Simulation summary

When Pm-3m HoHg(100) on P63mc InN(10-10) is calculated with r2SCAN+rVV10 (remark: this method failed a lab check: work of separation), the separation work is 3.17 J m⁻². We ran r2SCAN+rVV10 with HSE06 band edges on I41/amd Sn(100) on R-3m CdCN2(01-12) (remark: this method failed a lab check: a barrier's change between two metals on one substrate) and found that its electron Schottky barrier is 2.09 eV and its hole Schottky barrier is 1.51 eV. We ran r2SCAN+rVV10 on R-3 Pd20Te7(10-11) on P63mc AlN(10-10) (remark: this method failed a lab check: work of separation) and found that its separation work is 1.92 J m⁻². We ran r2SCAN with HSE06 band edges on largely disordered HfPt on amorphous Al2O3 with 2 O/nm² between them (remark: a learned potential made the glass; doubtful) and found that its hole Schottky barrier is 4.652 eV. When hexagonal aluminum diboride (0001) on a rhombohedral magnesium titanate (0001) substrate is calculated with r2SCAN+rVV10 (remark: this method failed a lab check: work of separation), the separation work is 0.58 J m⁻². We ran r2SCAN+rVV10 on the copper(001)/B-terminated molybdenum diboride (0001) interface and found that its ideal work of separation (W_sep) is 3.40 J m⁻², its work of adhesion (capped at twice the metal surface energy) is 3.40 J m⁻², its contact angle (CA) is 47 degrees and its equilibrium interfacial distance d0 is 1.91 angstrom. When P4/mmm TiAlN2(001) [rock salt (100)] on Fm-3m LaSb(100) is calculated with r2SCAN+rVV10, the separation work is 1.27 J m⁻², the minimum distance across the interface d_min is 2.83 angstrom and the CPD is -2.25 eV. We ran r2SCAN on silicon(111) covered by scandium monosilicide, with segregated O and found that its interface energy per unit area is -0.43 J m⁻².